Calculated properties

[PBEsol on HSE06 geometries] GaN (gallium mononitride), Cu substitutional on Ga, charge 0, spin 1, about Cs symmetry, nucleus: Ga with 4 N at 1.94 to 1.96 Å, 3.23 Å from the atom with the most spin (remark: the sign means little, as η is near 1): ⁶⁹Ga quadrupolar coupling constant CQ = 4.84 MHz